antipolar Pbca ZrO2 (001) slab in vacuum (6 cation layers), indexed on a 10.1 × 5.3 × 5.1 Å cell, bare, doped with 1 Ge for Zr per 53 Å² cell, dopants in the middle layers; LDA on r2SCAN+rVV10 geometries (remark: not checked against measurements); solution energy (taking up rutile GeO2 and giving off monoclinic ZrO2) 1.039 eV per Ge; magnitude of the change on doping in the vacuum-level step 0.13 eV